When an additional F atom in a-Ru₇₂B₂₈ (in one cell, at the highest saddle of the easiest endless path, with nearby atoms Ru 2.06, Ru 2.08, Ru 2.08, Ru 2.14, Ru 2.60 Å away, without zero-point energy) is calculated with r2SCAN meta-GGA (remark: not checked against measurements; a most stable site has a host atom moved to another place, and a lower one may have been missed; for H in metallic glasses such barriers are mostly above the measured ones; a learned potential made the glass), the activation energy for diffusion is 1.87 eV.
When an extra S atom in amorphous Ti35Al15N50 (in one cell, at the highest saddle of the easiest endless path, with nearby atoms N 1.69, Ti 2.28, Ti 2.31, Ti 2.40 Å away, without zero-point energy) is calculated with RPBE on rescaled r²SCAN geometries (remark: not checked against measurements; a most stable site has a host atom moved to another place, and a lower one may have been missed; an unconverged hop may be higher; for H in metallic glasses such barriers are mostly above the measured ones; a learned potential made the glass), the activation energy for diffusion is 4.46 eV.
We ran PBEsol on rescaled r²SCAN geometries on an extra N atom in amorphous Ti37Al27C36 (mean over cells, without zero-point energy) (remark: not checked against measurements; the glass itself settled at a site, which makes this unsure; a cell of the glass isn't fully settled; the settled glass's own saddles weren't calculated, which makes the barrier unsure; a most stable site has a host atom moved to another place, and a lower one may have been missed; for H in metallic glasses such barriers are mostly above the measured ones; a learned potential made the glass) and found that its activation energy for diffusion is 1.86 eV.
When an additional O atom in a-Ni₆₀Nb₄₀ (in one cell, at the highest saddle of the easiest endless path, with nearby atoms Ni 1.89, Nb 2.02, Nb 2.03, Ni 2.17, Nb 2.29, Nb 2.57 Å away, without zero-point energy) is calculated with r2SCAN meta-GGA (remark: not checked against measurements; a most stable site has a host atom moved to another place, and a lower one may have been missed; an unconverged hop may be higher; for H in metallic glasses such barriers are mostly above the measured ones; a learned potential made the glass), the activation energy for diffusion is 1.66 eV.
We ran PBEsol on rescaled r²SCAN geometries on an extra B atom in amorphous WN (in one cell, at the highest saddle of the easiest endless path, with nearby atoms N 1.48, N 1.50, W 2.14, W 2.31, W 2.60 Å away, without zero-point energy) (remark: not checked against measurements; a most stable site has a host atom moved to another place, and a lower one may have been missed; for H in metallic glasses such barriers are mostly above the measured ones; a learned potential made the glass) and found that its activation energy for diffusion is 2.34 eV.
When an extra C atom in amorphous TiSi (mean over cells, without zero-point energy) is calculated with r2SCAN meta-GGA (remark: not checked against measurements; a site's energy may be too low, if the glass itself settled; a most stable site has a host atom moved to another place, and a lower one may have been missed; for H in metallic glasses such barriers are mostly above the measured ones; a learned potential made the glass), the activation energy for diffusion is 2.30 eV.